formula; system; theory; remark; result
bare W(110); "reaction [C3H7O]* + HfCp(NMe2)3 → NMe2* + [C3H7O]Hf(C5H5)(NMe2)2 (HfCp(NMe2)3 = (cyclopentadienyl)tris(dimethylamido)hafnium) at a full inhibitor layer of isopropanol (bound by iPrOH → C3H7O* + ½ H2; 4.0 per nm²), 1.48 nm² cell, gas at 10 Pa"; transition-state theory on optB88-vdW//r²SCAN+rVV10; "not checked against measurements; a structure isn't fully relaxed; an inhibitor lifts off the surface, over an unknown barrier; an upper limit; from a constrained structure, not a true saddle; the final products' energy is unknown; the true top may be higher; with estimated vibrations"; "lg(r_net / s⁻¹) per site, competing pathways excluded, T = 150 °C -23.6; lg(r_net / s⁻¹) per site, competing pathways excluded, T = 250 °C -20.5; lg(r_net / s⁻¹) per site, competing pathways excluded, T = 350 °C -18.3"
amorphous SiO₂ with 4.1 OH/nm²; reaction O-H* + SiH3Cl → O-SiH3* + HCl, 1.45 nm² cell, gas at 10 Pa; transition-state theory on rev-vdW-DF2//r²SCAN+rVV10; "this method missed its lab check on sticking probabilities; one patch of a glass that a learned potential made; the adsorbed and transition states count from slightly different forms of the surface; the reference surface relaxed to a lower form; the slab has a lower form"; "lg(r_net / s⁻¹) per site, competing pathways excluded, T = 150 °C -6.6; lg(r_net / s⁻¹) per site, competing pathways excluded, T = 250 °C -5.3; lg(r_net / s⁻¹) per site, competing pathways excluded, T = 350 °C -4.4; lg(r_net / s⁻¹) per site, competing pathways excluded, T = 450 °C -3.7"
amorphous Si₃N₄ with surface densities of 4.3 NH₂ and 4.3 NH per nm²; "reaction [C7H5O2]* + MoCl5 → Cl* + [C7H5O2]MoCl4 at a full inhibitor layer of benzoic acid (bound by PhCOOH + NH2* → C7H5O2* + NH3; 4.3 per nm²), 1.16 nm² cell, gas at 10 Pa"; transition-state theory on rev-vdW-DF2//r²SCAN+rVV10; "not checked against measurements; from a constrained structure, not a true saddle; its edge-sharing tetrahedra may be unusually reactive; one patch of a glass that a learned potential made; the final products' energy is unknown; the slab has a lower form; with estimated vibrations"; "lg(r_net / s⁻¹) per site, competing pathways excluded, T = 250 °C -38.2; lg(r_net / s⁻¹) per site, competing pathways excluded, T = 400 °C -30.2; lg(r_net / s⁻¹) per site, competing pathways excluded, T = 550 °C -25.0"
amorphous HfO₂ with 6.7 OH/nm²; "reaction O-H* + Ru(tmm)(CO)3 → O-Ru(CO)3(tmm·H)* (Ru(tmm)(CO)3 = tricarbonyl(trimethylenemethane)ruthenium) at a full inhibitor layer of bis(dimethylamino)dimethylsilane (bound by SiMe2(NMe2)2 + H* → SiC4H12N* + C2H7N; 1.7 per nm²), 1.19 nm² cell, gas at 10 Pa"; transition-state theory on ωB97M-V//r²SCAN+rVV10; "not checked against measurements; one patch of a glass that a learned potential made; the product can fall back, so it assumes a further step that takes 1 s; with estimated vibrations"; "lg(r_net / s⁻¹) per site, competing pathways excluded, T = 150 °C -27.0; lg(r_net / s⁻¹) per site, competing pathways excluded, T = 250 °C -24.6; lg(r_net / s⁻¹) per site, competing pathways excluded, T = 350 °C -23.0"
bare Ru(0001); "reaction C6H6N* + NH3 → aniline + NH2* at a full inhibitor layer of aniline (bound by aniline → C6H6N* + ½ H2; 1.9 per nm²), 1.57 nm² cell, gas at 10 Pa"; transition-state theory on r²SCAN+rVV10; "this method missed its lab check on layers' densities and losses; the loss may only thin the layer"; "lg(r_net / s⁻¹) per site, competing pathways excluded, T = 150 °C -18.8; lg(r_net / s⁻¹) per site, competing pathways excluded, T = 250 °C -13.9; lg(r_net / s⁻¹) per site, competing pathways excluded, T = 350 °C -10.5; lg(r_net / s⁻¹) per site, competing pathways excluded, T = 450 °C -8.1"
amorphous Al₂O₃ with 7.2 OH/nm²; "reaction O-[C4H12NSi]* + MoF6 → O-MoF5* + [C4H12NSi]F at a full inhibitor layer of bis(dimethylamino)dimethylsilane (bound by SiMe2(NMe2)2 + H* → SiC4H12N* + C2H7N; 1.8 per nm²), less one molecule per cell,, 1.11 nm² cell, gas at 10 Pa"; transition-state theory on optB88-vdW//r²SCAN+rVV10; "not checked against measurements; from a constrained structure, not a true saddle; one patch of a glass that a learned potential made; other bonds change too; the slab has a lower form; with estimated vibrations"; "lg(r_net / s⁻¹) per site, competing pathways excluded, T = 250 °C -0.6; lg(r_net / s⁻¹) per site, competing pathways excluded, T = 400 °C -0.6; lg(r_net / s⁻¹) per site, competing pathways excluded, T = 550 °C -0.7"
TiN (100), bare; "reaction C6H6N* + H2 → aniline + H* at a full inhibitor layer of aniline (bound by aniline → C6H6N* + ½ H2; 4.5 per nm²), 1.78 nm² cell, gas at 10 Pa"; transition-state theory on optB88-vdW//r²SCAN+rVV10; r2SCAN+rVV10 missed its lab check on layers' densities and losses; "lg(r_net / s⁻¹) per site, competing pathways excluded, T = 150 °C -14.8; lg(r_net / s⁻¹) per site, competing pathways excluded, T = 250 °C -10.4; lg(r_net / s⁻¹) per site, competing pathways excluded, T = 350 °C -7.5; lg(r_net / s⁻¹) per site, competing pathways excluded, T = 450 °C -5.4"
model Ru native oxide: disordered RuO₂ overlayer on Ru(0001), 3.8 OH per nm²; reaction Ru(tmm)(CO)3 → Ru(tmm)(CO)2* + CO (Ru(tmm)(CO)3 = tricarbonyl(trimethylenemethane)ruthenium), 1.57 nm² cell, gas at 10 Pa; transition-state theory on optB88-vdW//r²SCAN+rVV10; "r2SCAN+rVV10 missed its lab check on sticking probabilities; includes a change of the surface's moments; its electronic state is in doubt; one patch of a glass that a learned potential made; other bonds change too; the adsorbed molecule has a nearly broken bond; the adsorbed product is no minimum; with estimated vibrations"; "lg(r_net / s⁻¹) per site, competing pathways excluded, T = 150 °C -5.2; lg(r_net / s⁻¹) per site, competing pathways excluded, T = 250 °C -4.4; lg(r_net / s⁻¹) per site, competing pathways excluded, T = 350 °C -3.8; lg(r_net / s⁻¹) per site, competing pathways excluded, T = 450 °C -3.4"
Mo (110), bare; "reaction [C4H7O]* + Hf(NMe2)4 → NMe2* + [C4H7O]Hf(NMe2)3* (Hf(NMe2)4 = tetrakis(dimethylamido)hafnium) at a full inhibitor layer of butanal (bound by butanal → C4H7O* + ½ H2; 5.9 per nm²), less one molecule per cell,, 1.54 nm² cell, gas at 10 Pa"; transition-state theory on rev-vdW-DF2//r²SCAN+rVV10; "not checked against measurements; from a constrained structure, not a true saddle; the final products' energy is unknown; with estimated vibrations"; "lg(r_net / s⁻¹) per site, competing pathways excluded, T = 150 °C -49.0; lg(r_net / s⁻¹) per site, competing pathways excluded, T = 250 °C -40.9; lg(r_net / s⁻¹) per site, competing pathways excluded, T = 350 °C -35.3"
Cu (111), bare; "reaction Si(nPr)(OMe)3 → C6H15O3Si* + H* (by C-H scission; Si(nPr)(OMe)3 = trimethoxy(propyl)silane), 1.48 nm² cell, gas at 10 Pa"; transition-state theory on r²SCAN+rVV10; "this method missed its lab check on sticking probabilities; assumes that the H is carried off; with estimated vibrations"; "lg(r_net / s⁻¹) per site, competing pathways excluded, T = 150 °C -2.4; lg(r_net / s⁻¹) per site, competing pathways excluded, T = 250 °C -2.2; lg(r_net / s⁻¹) per site, competing pathways excluded, T = 350 °C -2.2; lg(r_net / s⁻¹) per site, competing pathways excluded, T = 450 °C -2.2"